| formula | system | theory | remark | result |
|---|---|---|---|---|
| amorphous HfO₂ film surface with an areal OH density of 6.7/nm² | tris(acetylacetonato)ruthenium adsorbed, 2.39 nm² supercell | transition-state theory on r2SCAN+rVV10 | not checked against measurements; one patch of a glass that a learned potential made | activation energy of non-dissociative desorption at 250 °C (Arrhenius) 1.46 eV; log10 of the pre-exponential for desorption of the adsorbed molecule without reaction, in s⁻¹, at 250 °C 20.9; log10 of the rate constant for non-dissociative desorption in s⁻¹ at 150 °C 3.5; log10 of the rate constant for non-dissociative desorption in s⁻¹ at 250 °C 6.9; log10 of the rate constant for non-dissociative desorption in s⁻¹ at 350 °C 9.1; log10 of the rate constant for non-dissociative desorption in s⁻¹ at 450 °C 10.7 |
| bare TiN(100) | reaction [C4H9S]* + LaCp3 → C5H5* + [C4H9S]La(C5H5)2 (LaCp3 = tris(cyclopentadienyl)lanthanum) at a full inhibitor layer of butanethiol (bound by BuSH → C4H9S* + ½ H2; 5.6 per nm²), 1.78 nm² cell, gas at 10 Pa | transition-state theory on rev-vdW-DF2//r2SCAN+rVV10 | not checked against measurements; an inhibitor lifts off the surface, over an unknown barrier; from a constrained structure, not a true saddle; the reference layer relaxed to a lower form; with estimated vibrations | Arrhenius activation energy of the surface reaction starting from the adsorbed state at 250 °C 4.80 eV; log10 k_fwd (k_fwd in s⁻¹, adsorbed reactant) at 250 °C -33.6; decadic logarithm of the reaction probability per incident molecule at 250 °C -46.2 |
| clean (110) facet of W | reaction [C2H6N]* + MoO2Br2 → Br* + [C2H6N]MoO2Br* at a full inhibitor layer of bis(dimethylamino)dimethylsilane (bound by SiMe2(NMe2)2 → SiC4H12N* + C2H6N*; 1.3 per nm²), supercell area 1.48 nm², p_gas = 10 Pa | transition-state theory on rev-vdW-DF2//r2SCAN+rVV10 | not checked against measurements; with estimated vibrations | log10 of the net turnover frequency in s⁻¹ at 250 °C, neglecting competing reactions 4.1; log10 of the net turnover frequency in s⁻¹ at 400 °C, neglecting competing reactions 4.1; log10 of the net turnover frequency in s⁻¹ at 550 °C, neglecting competing reactions 4.0 |
| amorphous SiO₂ film surface with an areal OH density of 4.1/nm² | reaction O-[C3H9Si]* + TiBr4 → O-TiBr3* + [C3H9Si]Br at a full inhibitor layer of (dimethylamino)trimethylsilane (bound by SiMe3(NMe2) + H* → SiC3H9* + C2H7N; 2.8 per nm²), supercell area 1.45 nm², p_gas = 10 Pa | transition-state theory on r2SCAN+rVV10 | not checked against measurements; one patch of a glass that a learned potential made; the slab has a lower form; with estimated vibrations | log10 of the net turnover frequency in s⁻¹ at 250 °C, neglecting competing reactions -16.1; log10 of the net turnover frequency in s⁻¹ at 400 °C, neglecting competing reactions -12.7; log10 of the net turnover frequency in s⁻¹ at 550 °C, neglecting competing reactions -10.5 |
| clean (0001) facet of Ru | Co(CO)3(NO) adsorbed, supercell area 1.01 nm², p_gas = 10 Pa | transition-state theory on optB88-vdW//r2SCAN+rVV10 | not checked against measurements | log10 of the equilibrium fractional coverage by the intact molecule at 250 °C, ignoring reactions 0.0 |
| clean (111) facet of Cu | reaction [C4H9S]* + Ru(acac)2(CO)2 → acac* + [C4H9S]Ru(acac)(CO)2 (Ru(acac)2(CO)2 = bis(acetylacetonato)dicarbonylruthenium) at a full inhibitor layer of butanethiol (bound by BuSH → C4H9S* + ½ H2; 6.1 per nm²), less one molecule per cell,, supercell area 1.48 nm², p_gas = 10 Pa | transition-state theory on r2SCAN+rVV10 | not checked against measurements; a lower path may exist; a surface atom is drawn up, over an unknown barrier; an inhibitor lifts off the surface, over an unknown barrier; from a constrained structure, not a true saddle; with estimated vibrations | Arrhenius activation energy of the surface reaction starting from the adsorbed state at 250 °C 4.84 eV; log10 of the pre-exponential factor for the reaction from the adsorbed state in s⁻¹ at 250 °C 12.8; log10 k_fwd (k_fwd in s⁻¹, adsorbed reactant) at 250 °C -33.8; decadic logarithm of the reaction probability per incident molecule at 250 °C -44.9 |